Computed values

Q: What does HSE give for Si2O3Br2 (space group C2, monoclinic)?
A: The theoretical band-gap energy is 6.3 eV.

Q: What does HSE give for Sr14Al8Ge3 (space group R-3, rhombohedral)?
A: The theoretical band-gap energy is 0.3 eV.